Simulation summary

Within GGA-PBEsol, Rb<sub>2</sub>BaSrSb<sub>2</sub> (P-4m2, #115) (remark: doubtful) is found to have a low-frequency dielectric constant of 10.

Within LDA, SnGe3C2 (P3m1) (at 5 GPa) is found to have an average volume per atom of 16 Å³ per atom.

Within AM05, YNbS4 (I41/a) is found to have a calculated E<sub>g</sub> (direct) of 0.859 eV.

BaIn<sub>5</sub> (P6/mmm, #191) was studied in PET-OMat-S (machine-learned potential), where its minimum optical phonon frequency ω<sub>min</sub> at the Γ point (imaginary modes negative) equals 38.90 cm^-1.

Within HSE06, MgRuPd2 (P4/mmm) is found to have an average volume per atom of 15 Å³ per atom.

Within HSE06, BaCdCu (P-6m2, #187) (remark: without LO-TO splitting) is found to have a top zone-centre optical mode of 120 cm^-1.

Cu<sub>2</sub>Sn<sub>2</sub>As<sub>3</sub>Sb (C2, #5) was studied in GGA-PBEsol, where its near-Fermi-level density of states (DOS, window half-width ≈ 0.2 eV) equals 0.448 states/eV per atom.

RhAl (P4<sub>2</sub>/mmc, #131) was studied in PET-OMAD-S (machine-learned potential), where its average volume per atom equals 14 Å³ per atom.

Within HSE06, SiGeN<sub>2</sub>O (P1, #1) (under biaxial strain of +0.75% in the (001) plane) is found to have an average volume per atom of 12 Å³ per atom.

Within vdW-DF3-opt1, BaCuInSi2 (I-4m2) is found to have a calculated band gap of 0.0 eV.

KBaBiI<sub>6</sub> (P312, #149) was studied in WC, where its c<sub>13</sub> equals 5.98 GPa, its c<sub>33</sub> equals 9.39 GPa, its c<sub>44</sub> equals 2.53 GPa, its ν<sub>H</sub> equals 0.376, its longitudinal wave velocity of the polycrystalline aggregate equals 1.694 km/s and its polycrystalline transverse sound velocity equals 0.755 km/s.

Mo<sub>2</sub>Pt<sub>3</sub>Ag<sub>3</sub> (Amm2, #38) was studied in GGA-PBEsol, where its Debye temperature from elastic constants equals 263.3 K.

Sc<sub>2</sub>MnFeAu<sub>8</sub> (I4/mmm, #139) was studied in r²SCAN (remark: without LO-TO splitting), where its top zone-centre optical mode equals 249 cm^-1.

Within GGA-PBEsol, Y2Fe4Si3Ge (Amm2) (+2.4% biaxial strain in the (001) plane) (remark: without LO-TO splitting) is found to have a top zone-centre optical mode of 416 cm^-1.

SrBe2PAs (I4mm) was studied in r²SCAN (remark: without LO-TO splitting), where its top zone-centre optical mode equals 558 cm^-1.

Within SevenNet-0 (machine-learned potential), Hf<sub>2</sub>Zr<sub>2</sub>CN<sub>3</sub> (P4/mmm, #123) is found to have a G<sub>VRH</sub> of 113.7 GPa, an isotropic Young's modulus in the Voigt–Reuss–Hill (VRH) scheme of 296.8 GPa, a c<sub>11</sub> of 466.1 GPa, a c<sub>12</sub> of 155.4 GPa, a c<sub>13</sub> of 142.9 GPa and a c<sub>33</sub> of 465.7 GPa.